DFT results

| compound | symmetry | case | method | remark | result |
|---|---|---|---|---|---|
| tetragonal Pt3RuY4 | P4/mmm, No. 123 | neutral missing Pt atom (site 1 of 2), 32-atom cell | DFT-HSE06 | - | electronic DOS in a window of about ±0.4 eV centered on the Fermi energy 0.391 states/eV per atom |
| monoclinic AlFrPo2 | C2/c, No. 15 | - | DFT-HSE06 | - | minimum interatomic distance 2.719 Å |
| Li2CaBr4 | C2/m | - | DFT-PBEsol | doubtful | longitudinal wave speed cL in a polycrystal 2.099 km/s; transverse wave speed cT in a polycrystalline solid 1.175 km/s; Debye temperature (elastic) 128.6 K |
| monoclinic CuLaO3 (100) surface | P21/c, No. 14 | 12.8 Å film | DFT-HSE06 | - | VBM depth below vacuum 5.40 eV |
| monoclinic CdFrI3 | C2/m, No. 12 | - | DFT-PBEsol | - | calculated E_gap 2.61 eV |
| Ag3PtMg2O6 | - | (010) surface slab, about 14 Å thick ({11-20} on the underlying hexagonal axes), with Ba for the outermost Mg | DFT-PBEsol | - | avg. NN distance rNN 2.029 Å; vertical distance between the top and bottom atoms 13.37 Å; nearest-neighbor distance between a substituted site and the rest of the film 2.442 Å |
| tetragonal Al5CuIr4 | P4/mmm, No. 123 | - | r2SCAN+D3(BJ) | - | electronic DOS in a window of about ±0.2 eV centered on the Fermi energy 0.180 states/eV per atom |
| tetragonal Cu2AgY3 (110) surface | P4/mmm, No. 123 | 9.8 Å film | N12 | - | electronic DOS in a window of about ±0.2 eV centered on the Fermi energy 0.850 states/eV per atom |
| hexagonal BiPbK (10-10) surface | P63mc, No. 186 | 12.0 Å film | DFT-PBEsol | - | γ_surf 0.52 J m⁻² |
| monoclinic Sn3Zr2Se10 | C2/m, No. 12 | - | HSE12s | - | calculated E_gap 1.18 eV |
| AlIn2GaSe2S2 | Cm | - | r2SCAN+D3(BJ) | - | volume per atom 24.1 Å³ per atom |
| YMnGe | P4/nmm | (100) surface, 11.8 Å film | DFT-PBEsol | - | avg. NN distance rNN 2.575 Å; separation of the film's two opposite outermost atomic planes 9.931 Å; minimum interatomic distance 2.390 Å |
| hexagonal Ni2BaGe (10-10) surface | P63/mmc, No. 194 | 3.6 Å film | DFT-r2SCAN | doubtful | electronic DOS in a window of about ±0.2 eV centered on the Fermi energy 1.078 states/eV per atom |
| perovskite GaYO3 | Pnma, No. 62 | Ba at the Y position, 1 in 8 | r2SCAN+rVV10 | - | net spin magnetisation per cell 1 μ_B; maximum local spin moment 0.228 μ_B |
| scheelite-type MoCaO4 (101) surface | - | 14.2 Å film | DFT-r2SCAN | - | VBM depth below vacuum 6.40 eV |
| trigonal RhBa2 (11-20) surface | P-3m1, No. 164 | 8.8 Å film | DFT-HSE06 | - | work function 2.32 eV |